DFT results

We ran DFT (PBEsol) on WCs₂Br₃Cl₃ (space group R-3m) (superlattice, 2/2 stacking) and found that its cell volume per atom is 31.0 Å^3/atom.
When Sn2Pb2Se2TeS (space group P4/mmm) (2 + 2 superlattice) is calculated with DFT (PBEsol), the cell volume per atom is 28.7 Å^3/atom.